DFT results

Ti8MoGa2 in Immm / r2SCAN meta-GGA / plasma frequency: 2.08 eV / rms Fermi velocity: 1.97 ×10⁵ m/s / resistivity times mean free path: 24.4 ×10⁻¹⁶ Ω m² / lowest plasma frequency: 1.00 eV / highest plasma frequency: 2.82 eV / resistivity times mean free path along best axis: 13.6 ×10⁻¹⁶ Ω m²
Rh6In2N in #225 / r2SCAN meta-GGA / plasma frequency: 3.95 eV / rms Fermi velocity: 3.46 ×10⁵ m/s / resistivity times mean free path: 11.4 ×10⁻¹⁶ Ω m²
Ni2PdSe4 in P-1 / r2SCAN meta-GGA / plasma frequency: 3.28 eV / rms Fermi velocity: 3.73 ×10⁵ m/s / resistivity times mean free path: 18.3 ×10⁻¹⁶ Ω m² / lowest plasma frequency: 2.93 eV / highest plasma frequency: 3.53 eV / resistivity times mean free path along best axis: 15.9 ×10⁻¹⁶ Ω m²
Rh4CuGe2 in R-3m / r2SCAN meta-GGA / plasma frequency: 5.56 eV / rms Fermi velocity: 6.17 ×10⁵ m/s / resistivity times mean free path: 10.5 ×10⁻¹⁶ Ω m² / lowest plasma frequency: 5.19 eV / highest plasma frequency: 5.74 eV / resistivity times mean free path along best axis: 9.91 ×10⁻¹⁶ Ω m²
CrRu2Zn in #123 / r2SCAN meta-GGA / plasma frequency: 4.80 eV / rms Fermi velocity: 3.80 ×10⁵ m/s / resistivity times mean free path: 9.43 ×10⁻¹⁶ Ω m² / lowest plasma frequency: 3.01 eV / highest plasma frequency: 5.48 eV / resistivity times mean free path along best axis: 7.36 ×10⁻¹⁶ Ω m²
RuSbP in #14 / r2SCAN meta-GGA / plasma frequency: 2.74 eV / rms Fermi velocity: 3.24 ×10⁵ m/s / resistivity times mean free path: 22.7 ×10⁻¹⁶ Ω m² / lowest plasma frequency: 2.48 eV / highest plasma frequency: 2.87 eV / resistivity times mean free path along best axis: 20.2 ×10⁻¹⁶ Ω m²
Ba2Ga4Al in #11 / r2SCAN meta-GGA / plasma frequency: 2.64 eV / rms Fermi velocity: 4.39 ×10⁵ m/s / resistivity times mean free path: 33.5 ×10⁻¹⁶ Ω m² / lowest plasma frequency: 1.94 eV / highest plasma frequency: 3.27 eV / resistivity times mean free path along best axis: 24.2 ×10⁻¹⁶ Ω m²
Ti2IrPt in #123 / r2SCAN meta-GGA / plasma frequency: 5.22 eV / rms Fermi velocity: 4.86 ×10⁵ m/s / resistivity times mean free path: 9.46 ×10⁻¹⁶ Ω m² / lowest plasma frequency: 5.18 eV / highest plasma frequency: 5.30 eV / resistivity times mean free path along best axis: 9.07 ×10⁻¹⁶ Ω m²
Ba9In4H in #87 / r2SCAN meta-GGA / plasma frequency: 1.45 eV / rms Fermi velocity: 1.65 ×10⁵ m/s / resistivity times mean free path: 42.9 ×10⁻¹⁶ Ω m² / lowest plasma frequency: 1.40 eV / highest plasma frequency: 1.48 eV / resistivity times mean free path along best axis: 42.4 ×10⁻¹⁶ Ω m²
TlU2Se6 in #71 / r2SCAN+rVV10 / plasma frequency: 3.55 eV / rms Fermi velocity: 10.7 ×10⁵ m/s / resistivity times mean free path: 42.7 ×10⁻¹⁶ Ω m² / lowest plasma frequency: 0.05 eV / highest plasma frequency: 6.15 eV / resistivity times mean free path along best axis: 14.3 ×10⁻¹⁶ Ω m²
BaSr4Fe5O15 in P4/mmm / r2SCAN+U / plasma frequency: 3.14 eV / rms Fermi velocity: 6.18 ×10⁵ m/s / resistivity times mean free path: 32.5 ×10⁻¹⁶ Ω m² / lowest plasma frequency: 2.54 eV / highest plasma frequency: 3.40 eV / resistivity times mean free path along best axis: 28.7 ×10⁻¹⁶ Ω m²
Ca3Pt7Cu2 in #166 / r2SCAN meta-GGA / plasma frequency: 3.38 eV / rms Fermi velocity: 3.80 ×10⁵ m/s / resistivity times mean free path: 17.8 ×10⁻¹⁶ Ω m² / lowest plasma frequency: 2.57 eV / highest plasma frequency: 3.72 eV / resistivity times mean free path along best axis: 15.5 ×10⁻¹⁶ Ω m²
NiIr2Pt in #119 / r2SCAN meta-GGA / plasma frequency: 5.47 eV / rms Fermi velocity: 4.48 ×10⁵ m/s / resistivity times mean free path: 8.03 ×10⁻¹⁶ Ω m² / lowest plasma frequency: 3.58 eV / highest plasma frequency: 6.20 eV / resistivity times mean free path along best axis: 6.45 ×10⁻¹⁶ Ω m²
Fe2Pd8Pt in #71 / r2SCAN meta-GGA / plasma frequency: 3.54 eV / rms Fermi velocity: 3.65 ×10⁵ m/s / resistivity times mean free path: 18.4 ×10⁻¹⁶ Ω m² / lowest plasma frequency: 3.20 eV / highest plasma frequency: 3.94 eV / resistivity times mean free path along best axis: 14.4 ×10⁻¹⁶ Ω m²
FeCu in #67 / r2SCAN meta-GGA / plasma frequency: 4.85 eV / rms Fermi velocity: 4.75 ×10⁵ m/s / resistivity times mean free path: 10.8 ×10⁻¹⁶ Ω m² / lowest plasma frequency: 2.86 eV / highest plasma frequency: 5.82 eV / resistivity times mean free path along best axis: 7.55 ×10⁻¹⁶ Ω m²
Nd3Te4 in I-43d / r2SCAN+rVV10 / plasma frequency: 2.42 eV / rms Fermi velocity: 3.24 ×10⁵ m/s / resistivity times mean free path: 27.6 ×10⁻¹⁶ Ω m²
CrFe5Rh6 in #71 / r2SCAN meta-GGA / plasma frequency: 3.81 eV / rms Fermi velocity: 4.06 ×10⁵ m/s / resistivity times mean free path: 20.0 ×10⁻¹⁶ Ω m² / lowest plasma frequency: 3.66 eV / highest plasma frequency: 4.03 eV / resistivity times mean free path along best axis: 18.0 ×10⁻¹⁶ Ω m²
CaSc3Zr2N6 in #12 / r2SCAN meta-GGA / plasma frequency: 3.88 eV / rms Fermi velocity: 7.03 ×10⁵ m/s / resistivity times mean free path: 24.0 ×10⁻¹⁶ Ω m² / lowest plasma frequency: 3.04 eV / highest plasma frequency: 4.32 eV / resistivity times mean free path along best axis: 19.9 ×10⁻¹⁶ Ω m²
ZrPdIn5 in P4/mmm / r2SCAN meta-GGA / plasma frequency: 4.80 eV / rms Fermi velocity: 7.09 ×10⁵ m/s / resistivity times mean free path: 16.3 ×10⁻¹⁶ Ω m² / lowest plasma frequency: 3.41 eV / highest plasma frequency: 5.36 eV / resistivity times mean free path along best axis: 13.5 ×10⁻¹⁶ Ω m²
Pd2AgAl8 in C2/m / r2SCAN meta-GGA / plasma frequency: 5.16 eV / rms Fermi velocity: 9.02 ×10⁵ m/s / resistivity times mean free path: 17.7 ×10⁻¹⁶ Ω m² / lowest plasma frequency: 4.86 eV / highest plasma frequency: 5.49 eV / resistivity times mean free path along best axis: 14.9 ×10⁻¹⁶ Ω m²
Sc3MoRu4 in #123 / r2SCAN meta-GGA / plasma frequency: 4.50 eV / rms Fermi velocity: 5.60 ×10⁵ m/s / resistivity times mean free path: 14.8 ×10⁻¹⁶ Ω m² / lowest plasma frequency: 2.47 eV / highest plasma frequency: 5.23 eV / resistivity times mean free path along best axis: 11.2 ×10⁻¹⁶ Ω m²
Li3Ni(PO4)2 in #12 / r2SCAN+U / plasma frequency: 1.37 eV / rms Fermi velocity: 1.95 ×10⁵ m/s / resistivity times mean free path: 53.4 ×10⁻¹⁶ Ω m² / lowest plasma frequency: 0.60 eV / highest plasma frequency: 1.74 eV / resistivity times mean free path along best axis: 34.2 ×10⁻¹⁶ Ω m²
Mg6RhGa12 in #148 / r2SCAN meta-GGA / plasma frequency: 4.31 eV / rms Fermi velocity: 6.36 ×10⁵ m/s / resistivity times mean free path: 18.3 ×10⁻¹⁶ Ω m² / lowest plasma frequency: 4.24 eV / highest plasma frequency: 4.46 eV / resistivity times mean free path along best axis: 17.1 ×10⁻¹⁶ Ω m²
MoGaAl in P1 / r2SCAN meta-GGA / plasma frequency: 1.74 eV / rms Fermi velocity: 2.64 ×10⁵ m/s / resistivity times mean free path: 45.5 ×10⁻¹⁶ Ω m² / lowest plasma frequency: 1.55 eV / highest plasma frequency: 1.94 eV / resistivity times mean free path along best axis: 35.8 ×10⁻¹⁶ Ω m²